DFT results

| formula | functional | remark | mass density (ρ) [g/cm3] |
|---|---|---|---|
| a-As20Ge32Se28Te20 | r2SCAN+rVV10 | a learned potential made the glass | 4.85 |
| B7Fe69P24 amorphous alloy | r2SCAN | a learned potential made the glass | 6.84 |